formula	system	theory	remark	result
amorphous SiO₂ with 4.1×10¹⁴ OH/cm²	reaction [CH3O3S]* + Mo(CO)6 → [CH3O3S]Mo(CO)5* + CO at a full inhibitor layer of methanesulfonic acid (bound by MeSO3H + OH* → CH3SO3* + H2O; 3.4 per nm²), less one molecule per cell,, 1.45 nm² supercell, gas pressure 10 Pa	transition-state theory on rev-vdW-DF2//r²SCAN+rVV10	not checked against measurements; one patch of a glass that a learned potential made; the slab has a lower form; with estimated vibrations	log10 of the rate constant from the adsorbed state in s⁻¹ at 250 °C -2.6
germanium-I	substitutional manganese, lowest-energy configuration for each charge state	HSE06	-	triply degenerate eigenvalue of the elastic dipole tensor (q = -2, E_F = E_v, > 0 for dilatation of the crystal) 4.2 eV
gaseous (1,3-cyclohexadiene)(methylcyclopentadienyl)iridium (Ir(MeCp)(chd))	C atom (bonded to H, 2 C and Ir; C-C 1.43 to 1.44 Å, C-Ir 2.11 Å; one of 2 alike), isolated gas-phase molecule	r²SCAN on r²SCAN+rVV10 geometries	-	Q_Bader of C (ground state) -0.18 e; Bader charge on core-ionised C, counting the hole's positive charge -1.20 e
short-circuited Co(0001)/wurtzite Al₀.₇₅Sc₀.₂₅N(0001)/Co(0001) capacitor	8 cation planes thick, ordered alloy with zigzag chains of the rarer cation, hcp Co strained to fit the film, abrupt single-domain model, planes counted from the interface that the polarization points away from	r²SCAN+rVV10	not checked against measurements; an electrode reconstructed	out-of-plane component of the cation–anion relative polar displacement for cation layer 7 0.56 Å; out-of-plane component of the cation–anion relative polar displacement for cation layer 8 0.60 Å
amorphous InGaZnO₄	Ga atom (bonded to 4 O; 3.46 Å from the defect) at an O vacancy (charge +2; the missing O was bonded to 1 Ga and 2 Zn; nearest metals Zn at 2.2 Å, Ga at 2.5 Å, Zn at 2.8 Å, Ga at 3.1 Å and Ga at 3.5 Å)	LAK on r²SCAN geometries	such values missed their lab check; a learned potential made the glass	⁷¹Ga C_Q 24.8 MHz
rock salt GaN with Zn on 4.17% of the cation sites and Si on 4.17% of the cation sites	stress-free, one quasi-random Ga44Zn2Si2N48 cell	HSE06 on r²SCAN+rVV10 geometries	the same calculation in r2SCAN+rVV10 missed its lab check	energy difference from the wurtzite phase, E − E_wurtzite 940.1 meV per formula unit
H-passivated Si(100)-2×1 (one H on every dimer atom) after an uptake of 2.5 HCl/nm²	recoil ejection of H from the surface, hydrogen at a depth of 0.32 Å from the slab's highest atom, attached through 1 H–Si bond, recoiling perpendicularly outward, 0 K, 1.18 nm² cell	HSE06 on r²SCAN geometries	the same calculation in r2SCAN missed its lab check on differences between elements' cohesive energies	energy cost of removing a neutral hydrogen atom with all atomic positions fixed 3.70 eV
oxidative addition CuCl(g) + SiH₂Cl₂(g) → Cu(SiH₂Cl)Cl₂(g)	-	PBE0-D3(BJ)//ωB97X-D3(BJ)	the same calculation in ωB97M-V missed its lab check on activation energies	enthalpy barrier at 298 K with respect to the free reactants on the triplet potential energy surface 213.7 kJ mol⁻¹